Calculated properties

r2SCAN run on Ti2CrZn (P4/mmm), Mo substituting for Ti, 1 in 16 finished: length of lattice vector a = 3.090 Å, unit cell dimension c = 6.099 Å, average bond length at the dopant site (14 nearest neighbors) = 2.830 Å, relative change in volume per atom = -0.437 %
MACE-MPA-0 (machine-learned potential) run on YAgSe2 (P-3m1), (11-20) surface, 12.1 Å film finished: γ_surf = 0.6 J/m²
PBEsol run on Ca3Ir2B (C2/c), (100) surface, 13.4 Å film finished: work function = 3.1 eV
r2SCAN run on Cs2TlRuF6 (Fm-3m), (110) surface, 6.5 Å film finished: mean NN distance = 2.237 Å, geometric slab thickness excluding atomic radii = 5.082 Å, min. internuclear distance = 1.942 Å
r2SCAN run on AgCl (R3m) (remark: doubtful) finished: length of lattice vector a = 4.284 Å, unit cell dimension c = 30.38 Å
WC run on rock-salt TiC (Fm-3m), La substituting for Ti, 1 in 16 (remark: doubtful: it includes the strain energy of another functional's geometry) finished: energy of substitution = 6.8 eV
r2SCAN run on Ge3Si3C8 (R3m), As dopant on a Ge site (site 2 of 3), 8.33% As finished: computed largest energy gap near the Fermi level = 0.545 eV, computed ε(lowest unoccupied) − ε(highest occupied) = 0.000 eV
SCAN+rVV10 run on CdAg5Al10 (Cm), close pair (remark: doubtful: it includes the strain energy of another functional's geometry) finished: energy change ΔE on forming the pair from isolated defects = -0.246 eV